{"formula": "Si", "case": "defect pair of a substitutional boron impurity and a substitutional zinc impurity, charge 0, spin 1/2, about Cs symmetry, nucleus: Si with 3 Si at 2.33 to 2.36 Å and 1 Zn at 2.34 Å, 4.02 Å from the atom with the most spin", "xc": "hybrid DFT (HSE06)", "remark": "the ground state is unsure; probably depends on the cell's size; rough, as it's sensitive to the k-mesh; the isotropic part lacks core polarization", "principal ²⁹Si hyperfine value (smallest in size) [MHz]": 13.0, "principal ²⁹Si hyperfine value (middle in size) [MHz]": 16.2, "principal ²⁹Si hyperfine value (largest in size) [MHz]": 19.1}